{"compound": "Rh(CH2CHCH2)3/(CH3)3CNH2 thermal ALD process for Rh on Rh(111)", "system": "doses: 10 Pa for 2 s then 100 Pa for 10 s, with 5 s purges", "method": "a mean-field microkinetic model on optB88-vdW//rev-vdW-DF2 (worse than guessing on published processes)", "remark": "this model missed its lab check; the model has no sink for the precursor's carbon, so any that stays limits growth; no growth of Rh, with solid C favoured; that may be false, as this functional puts deposition too far uphill", "net Rh growth per cycle at 100 °C [atoms/nm²]": 0.00, "net Rh growth per cycle at 200 °C [atoms/nm²]": 0.00, "net Rh growth per cycle at 300 °C [atoms/nm²]": 0.00, "net Rh growth per cycle at 400 °C [atoms/nm²]": 0.014}